Crystal	Space group	Case	Theory	Remark	Result
rhombohedral YCo2Zn(11-20)	R3m, No. 160	8.0 Å film	r²SCAN	-	net spin moment 0.65 μB per atom
rhombohedral LaCuO3	-	As-on-Cu substitution (AsCu), 12.5% As	PBEsol+DMFT	-	largest lasting magnetic moment of any d shell in the paramagnetic regime 0.373 Bohr magnetons; max. d-shell μ_inst 0.963 Bohr magnetons
Sc6Au5Ag	-	(010) film, about 7 Å thick ({110} on the underlying cubic axes), with Pd for the outermost Au	mBEEF	-	calculated bandgap energy 0.00 eV
rhombohedral MgPb3S2Se2	R-3m, No. 166	-	MS1	doubtful: it includes the strain energy of another functional's geometry	formation enthalpy -0.69 eV atom⁻¹
NbPt3Al2	P4/mmm	(101) surface, 10.9 Å film	r2SCAN+SOC	-	DOS within ~0.2 eV of E_F 0.414 states/eV per atom
tetragonal Cu5Zn4Sn	P4/mmm, No. 123	-	GGA-PBEsol	-	DOS within ~0.4 eV of E_F 0.249 states/eV per atom
MoRu	C2	(100) surface, 14.0 Å film	r²SCAN	-	mean NN distance 2.570 Å; slab thickness between the outermost nuclei 12.68 Å; shortest interatomic contact 2.480 Å
ZrB12	Fm-3m	-	MVS	-	DOS within ~0.4 eV of E_F 0.092 states/eV per atom
MgZrAg	P4/nmm	(110) surface, 11.6 Å film	optB88-vdW	-	DOS within ~0.2 eV of E_F 0.780 states/eV per atom
hexagonal BaSr3S4	P63/mmc, No. 194	-	r²SCAN	-	harmonic mean of the directional hole effective masses 0.520 m0; enthalpy of mixing ΔH_mix from the P63/mmc end members BaS and SrS 23.05 meV atom⁻¹
Ag3AsO4	R3c	-	GGA-PBEsol	-	VRH shear modulus G 11.78 GPa; E_Hill 33.51 GPa; c11 81.66 GPa; c12 59.31 GPa; c13 69.02 GPa; c33 91.49 GPa
ZnGa2O4 spinel	-	-	mBJ	-	calculated largest spacing between adjacent energy levels near the Fermi level 4.643 eV; calculated gap between the highest occupied and lowest unoccupied levels 4.643 eV